{"compound": "(101) surface of α-cristobalite SiO2 with 4.9 Q³ silanols/nm²", "system": "band of the bend of CH bonded to two C and Hf (mixed with the C-C stretch of CH bonded to two C and Hf; the 3rd highest in wavenumber of 5 such; 2 modes per cell) at the reacting site after the step O-Hf(C5H5)(NMe2)(OH)* + H2O → O-Hf(C5H5)(OH)2* + HNMe2 (earlier: HfCp(NMe2)3 binds at O-H and loses NMe2 as HNMe2, then H2O replaces the grafted group's NMe2 with OH, releasing HNMe2), cell area 1.6 nm²", "method": "rev-vdW-DF2", "remark": "not checked against measurements; the product may have lower forms", "IR band intensity per simulation cell (electric field along the surface normal) [km/mol]": 5.1}